First-principles data

| Formula | Symmetry | Case | Theory | Calculated largest gap near E_F [eV] | Calculated highest occupied to lowest unoccupied eigenvalue gap [eV] |
|---|---|---|---|---|---|
| MgC2 (magnesium acetylide) | P42/mnm | tellurium substituting for magnesium (Te_Mg), 1 of 8 replaced | hybrid DFT (HSE06) | 1.440 | 1.440 |